Simulation summary

We ran r2SCAN meta-GGA on Hf1 Pd1 Si1 in #62 and found that its modulus of elasticity in shear is 101 GPa and its Young's modulus E is 255 GPa.
In experiments on BaIBr (Pnma), the density is 5.2 g/cm³ (single crystal, Eu-doped). We ran r²SCAN+rVV10 on barium bromide iodide in #62 and found that its ρ_calc is 5.16 g/cc, its energy relative to competing phases is -46 meV atom⁻¹ and its cohesive energy is 4.09 eV atom⁻¹.
We ran r²SCAN+U+rVV10 on Mg1 O5 V2 in #63 and found that its magnetic moment is 0.00 μB/atom.
We ran r2SCAN meta-GGA on brownmillerite Sr2ScGaO5 and found that its ρ_calc is 4.82 g/cc, its energy relative to competing phases is -29 meV atom⁻¹ and its cohesive energy is 5.82 eV atom⁻¹.
When PbFeF6 in R-3 is calculated with r²SCAN+U, the ρ_calc is 5.17 g/cc, the energy relative to competing phases is 95 meV atom⁻¹ and the Fermi-level density of states is 0.08 per eV per atom.
We ran r2SCAN meta-GGA on B2 Hf1 Ni2 Os1 in #180 and found that its volume is 10.8 A^3/atom.
We ran r2SCAN meta-GGA on NbRuAs in F-43m and found that its ρ_calc is 8.54 g/cc, its energy relative to competing phases is -74 meV atom⁻¹ and its cohesive energy is 5.80 eV atom⁻¹.
We ran HSE06 hybrid DFT on F6 Hg1 Si2 in #14 and found that its theoretical bandgap is 4.86 eV.